KRb2InCl6 [R-3] was studied in PET-OMAD-S+D3(BJ) (machine-learned potential), where its second-order elastic constant C11 equals 34.47 GPa, its second-order elastic constant C12 equals 21.59 GPa, its second-order elastic constant C13 equals 13.44 GPa, its second-order elastic constant C33 equals 20.69 GPa and its second-order elastic constant C44 equals -0.75 GPa.
KLiSeO4 [F-43m] was studied in MACE-MPA-0+D3(BJ) (machine-learned potential), where its second-order elastic constant C11 equals 39.66 GPa, its second-order elastic constant C12 equals 43.16 GPa and its second-order elastic constant C44 equals 12.71 GPa.